First-principles data

rutile tin dioxide (P4_2/mnm), (Al_Sn–Al_Sn) defect complex, charge -1, spin 1/2, about Cs symmetry, nucleus: Sn with 6 O at 2.05 to 2.10 Å, 4.69 Å from the atom with the most spin, mean of 2 alike
functional: r²SCAN on HSE06 geometries
remark: the isotropic part lacks core polarization
isotropic ¹¹⁹Sn hyperfine coupling constant A_iso: 24.0 MHz
anisotropic ¹¹⁹Sn hyperfine coupling constant b (A∥ = a + 2b): -1.02 MHz